Simulation summary

## R-niobia in C2/m, No. 12
HSE06@PBE results
remark: doubtful: the result may owe much to the strain of another method's geometry
theoretical minimum direct band gap: 4.991 eV
measured: Nb2O5 (orthorhombic, Pbam): band gap 3.5 eV

## ZrVS2Se2 in Pm, No. 6, uniaxially strained by -1% along [001]
PBE+D3(BJ) results
cell parameter a: 5.776 Å
b: 3.482 Å
lattice parameter c: 5.970 Å
theoretical density: 5.036 g/cm3
average nearest-neighbour interatomic distance: 2.457 Å
minimum first-shell coordination distance d_min of Se: 2.528 Å

## AuAg2In in P-6m2, No. 187
DFT-PBEsol results
remark: doubtful
⟨vF⟩: 10.93 10⁵ m/s

## InGa2AlP4 in Pm, No. 6
GFN1-xTB (tight binding) results
V/N: 22.9 Å3/atom

## WMoSSe3 in P3m1, -1.5% biaxial strain in the (0001) plane
PBE+D3(BJ) results
V/N: 18.7 Å3/atom

## BaPbSn2O6 in Amm2
DFT-PBEsol results
CBM effective mass: 0.35 m0

## Se5S in P1, No. 1, uniaxially strained by -2% along [001]
r2SCAN+D3(BJ) results
CBM effective mass: 0.28 m0

## PdFe2Co in P-6m2, No. 187
DFT-PBE results
remark: doubtful
mean density of states in a window of roughly ±0.2 eV centred on EF: 1.250 states/eV per atom

## Hf2TiSnS8, nanosheet
DFT-PBEsol results
electron affinity: 5.71 eV

## Zr4GeO10 in Immm, No. 71
SevenNet-l3i5 (machine-learned potential) results
remark: without LO-TO splitting
highest phonon wavenumber at q = 0 (without LO–TO splitting): 655 1/cm

## GeBi2Te4 in R3m, No. 160
HSE03 results
remark: doubtful: the step to a band edge, which was taken from another method's bands, may not hold here
theoretical minimum direct band gap: 0.363 eV
measured: GeBi2Te4 (R-3m): band gap 0.23 eV

## LiAgF4 in P21/c
DFT-PBEsol results
minimum first-shell coordination distance d_min of F: 1.909 Å
first-shell F bond distance (max.): 2.084 Å

## iron(III) titanate in Cmc2_1, No. 36, uniaxial [100] strain of +3%, laterally clamped
PET-OMat-S (machine-learned potential) results
ΔE vs. the undeformed cell: 8.275 meV per atom
applied uniaxial stress (σ > 0 for tension): 7.185 GPa

## Ni2AgSn2 in P3m1, No. 156
RPBE results
formation energy: -0.12 eV/atom

## lead zirconate titanate 50/50 in I4/m, No. 87, under biaxial strain of -1.5% in the (001) plane
DFT-PBE results
V/N: 13.2 Å3/atom

## InAlPAs in P3m1, No. 156
DFT (LDA) results
V/N: 23.6 Å3/atom

## EuPd2Sn2 in P4/nmm, No. 129
DFT-r2SCAN results
theoretical band gap Eg: 0.00 eV

## VTaCSi in R3m, No. 160
MACE-MPA-0 (machine-learned potential) results
V/N: 13.0 Å3/atom

## CsTlCl3 in Fm-3m, +2% uniaxial strain along [110], other dimensions held
DFT-r2SCAN results
average nearest-neighbour interatomic distance: 2.911 Å
minimum first-shell coordination distance d_min of Cl: 2.599 Å
first-shell Cl bond distance (max.): 3.017 Å

## AuAg2Cu2In7 in P2, No. 3, under biaxial strain of -3% in the (001) plane, other dimensions fixed
DFT-PBEsol results
mean density of states in a window of roughly ±0.4 eV centred on EF: 0.351 states/eV per atom
average in-plane stress (tensile positive): -6.365 GPa

## Li2CuBr3 in P-3m1, No. 164
DFT-HSE06 results
theoretical band gap Eg: 3.29 eV

## WCrO6, nanosheet
DFT-PBE results
average nearest-neighbour interatomic distance: 1.725 Å
thickness d from the bottommost to the topmost atom: 6.216 Å
cell parameter a: 3.585 Å
b: 3.901 Å
average of the 5 shortest interatomic distances from the Cr site: 1.856 Å

## Pb2ZrSnO6 in Pmm2, No. 25
PET-OMAD-S (machine-learned potential) results
relative energy E_rel (reference: Imm2 ordering): 7.720 meV per atom

## Si3ZrO8 in Cmmm, No. 65
DFT-r2SCAN results
V/N: 10.0 Å3/atom